{"formula": "the reaction CH3OH* → CH3O* + H* on Ir(111) precovered with 2.5 Me-amd per nm²", "case": "1.61 nm² cell, Me-amd: N,N'-dimethylacetamidinate", "xc": "harmonic transition-state theory on rev-vdW-DF2", "remark": "this method missed its lab check on clean surfaces' barriers", "log10 k_fwd (s⁻¹) at 200 °C": 6.1, "log10 k_fwd (s⁻¹) at 300 °C": 7.0, "log10 k_fwd (s⁻¹) at 400 °C": 7.7, "log10 of the reverse rate constant in s⁻¹ at 300 °C, per site at unit coverages": 8.8}
{"formula": "surface reaction SiHOC(CF3)(CHC(CF3)(O))(ads) → hfac(ads) + SiH(ads) on Rh(100)", "case": "hfac: hexafluoroacetylacetonate", "xc": "harmonic transition-state theory on optB88-vdW//rev-vdW-DF2", "remark": "the same calculation in rev-vdW-DF2 missed its lab check on barriers", "log10 k_fwd (s⁻¹) at 200 °C": 9.8, "log10 k_fwd (s⁻¹) at 300 °C": 10.3, "log10 k_fwd (s⁻¹) at 400 °C": 10.7, "log10 of the reverse rate constant in s⁻¹ at 300 °C, per site at unit coverages": 6.3}